DFT results

With DFT-r2SCAN, we obtain for half-Heusler BiCoZr a density ρ of 10.09 g/cc, an E_hull (compound itself excluded from the hull) of -94 meV/atom and an atomisation energy per atom of 4.65 eV/atom.

Calculations on Cu4InMn (space group P63mc) with DFT-r2SCAN yield a density ρ of 8.55 g/cc, an E_hull (compound itself excluded from the hull) of -12 meV/atom, an atomisation energy per atom of 3.60 eV/atom and a D(EF) of 0.27 per eV per atom.

With DFT-r2SCAN, we obtain for Nb2Se (space group C2/m) a density ρ of 7.81 g/cc, an E_hull (compound itself excluded from the hull) of -21 meV/atom, an atomisation energy per atom of 5.75 eV/atom and a D(EF) of 0.53 per eV per atom.

Calculations on In3S6Sc (space group R3) with r2SCAN+rVV10 yield a density ρ of 4.43 g/cc, an E_hull (compound itself excluded from the hull) of 29 meV/atom and an atomisation energy per atom of 4.17 eV/atom.

With r2SCAN+rVV10, we obtain for Sc5SiTe5 (space group C2/m) a density ρ of 5.14 g/cc, an E_hull (compound itself excluded from the hull) of 33 meV/atom, an atomisation energy per atom of 4.80 eV/atom and a D(EF) of 0.27 per eV per atom.

Calculations on B20 RuGe (space group P213) with DFT-r2SCAN yield a density ρ of 10.09 g/cc, an E_hull (compound itself excluded from the hull) of 7 meV/atom and an atomisation energy per atom of 5.35 eV/atom.

With DFT-r2SCAN, we obtain for BaMnO4 (space group Pnma) a density ρ of 4.67 g/cc and an E_hull (compound itself excluded from the hull) of -19 meV/atom. In the lab, it shows a density of 4.85 g/cm³ (298 K).

Calculations on YO (space group R-3m) with r2SCAN+rVV10 yield a density ρ of 4.86 g/cc, an E_hull (compound itself excluded from the hull) of 86 meV/atom, an atomisation energy per atom of 6.78 eV/atom and a D(EF) of 0.18 per eV per atom.

With DFT-r2SCAN, we obtain for Cu2KNbSe4 (space group Ama2) a density ρ of 4.57 g/cc, an E_hull (compound itself excluded from the hull) of -2 meV/atom and an atomisation energy per atom of 4.02 eV/atom.

With r2SCAN+rVV10, we obtain for CaGeTe2 (space group Pm) a density ρ of 5.01 g/cc, an E_hull (compound itself excluded from the hull) of 47 meV/atom and an atomisation energy per atom of 3.77 eV/atom.

Calculations on C4Sc5Zr (space group C2/m) with DFT-r2SCAN yield a density ρ of 3.85 g/cc, an E_hull (compound itself excluded from the hull) of 20 meV/atom, an atomisation energy per atom of 6.29 eV/atom and a D(EF) of 0.21 per eV per atom.

With DFT-r2SCAN, we obtain for NTaTi3 (space group Pm) a density ρ of 7.63 g/cc, an E_hull (compound itself excluded from the hull) of 79 meV/atom, an atomisation energy per atom of 6.14 eV/atom and a D(EF) of 0.58 per eV per atom.

With DFT-PBEsol, we obtain for NbO4Ti (space group Cmmm) a density ρ of 5.15 g/cc, an E_hull (compound itself excluded from the hull) of 19 meV/atom and a D(EF) of 0.64 per eV per atom.

With DFT-r2SCAN, we obtain for C4Nb4Sc (space group I4/m) a density ρ of 6.73 g/cc, an E_hull (compound itself excluded from the hull) of -10 meV/atom, an atomisation energy per atom of 7.44 eV/atom and a D(EF) of 0.20 per eV per atom.

Calculations on Ca2Ga (space group C2/m) with optB86b-vdW yield a density ρ of 2.62 g/cc, an E_hull (compound itself excluded from the hull) of 52 meV/atom and a D(EF) of 0.76 per eV per atom.

Calculations on Au8CaPd4 (space group I4/mmm) with DFT-r2SCAN yield a density ρ of 14.36 g/cc, an E_hull (compound itself excluded from the hull) of 32 meV/atom, an atomisation energy per atom of 3.79 eV/atom and a D(EF) of 0.34 per eV per atom.